Within r2SCAN+SOC, a monoclinic Sr2SbSnP(010) slab in P2_1/m, No. 11 (13.2-Å-thick slab) is found to have an ionization energy of 3.9 eV.
a monoclinic Sr2CuP2O8(001) slab in C2/m, No. 12 (6.3-Å-thick slab) was studied in optB88-vdW (remark: not the ground state), where its ionization energy equals 5.4 eV.